DFT results

r²SCAN run on Sc3InN2 in P63/mmc finished: phonon mean free path at 50% cumulative lattice thermal conductivity at 300 K (BTE, r2SCAN) = 27.9 nm, four-phonon scattering rate of heat-carrying phonons normalized to their total rate at 300 K (Boltzmann equation, r2SCAN functional) = 5.9 %
r2SCAN+rVV10 run on Bi₃InTe₆ in R3m, #160 finished: phonon mean free path at 50% cumulative lattice thermal conductivity at 300 K (BTE, r2SCAN) = 11.8 nm, direction-averaged phonon thermal conductivity of the isotopically pure crystal at 300 K from the Boltzmann transport equation with r2SCAN = 0.74 W m⁻¹ K⁻¹, four-phonon scattering rate of heat-carrying phonons normalized to their total rate at 300 K (Boltzmann equation, r2SCAN functional) = 13.3 %, highest principal lattice thermal conductivity (LTC) at 300 K from an r2SCAN phonon BTE calculation = 0.95 W m⁻¹ K⁻¹